Task: estimate the PBE+U result for rubidium manganese tin oxide (Rb2Mn3SnO9) (space group P6_3/m).
Answer: V/N 17 A^3/atom

Q: What does PBEsol give for intermetallic WNb2 (space group P-3m1) (biaxial ε_∥ = -0.5%, (0001) plane)?
A: The V/N is 17 A^3/atom.

Q: What does PET-OMat-S+D3(BJ) (machine-learned potential) give for As2In3P (space group P6_3mc)?
A: The E_f is -0.2 eV per atom.

Task: estimate the HSE06 result for beta-MnO2 (space group P42/mnm).
Answer: net magnetic moment μ 0.0 Bohr magnetons per atom